First-principles data

According to ωB97M(2)//PBE0-D3(BJ), the gas-phase reaction Sn(iPr)4 → SnH(iPr)3 + propene (remark: not checked against measurements) has a one-step enthalpy of the transition state relative to the reactants at 298 K of 317.1 kJ mol⁻¹. According to PBE0-D3(BJ)//ωB97X-D3(BJ), the gas-phase abstraction Ru(cymene)(chd) + OH → Ru(cyclo[C(CH(CH3)2)CHCHC(CH2)CHCH])(chd) + H2O (chd: 1,3-cyclohexadiene, cymene: p-cymene) (remark: the same calculation in ωB97M-V missed its lab check on activation energies) has an enthalpy barrier at 298 K with respect to the free reactants on the doublet potential energy surface of -63.6 kJ mol⁻¹.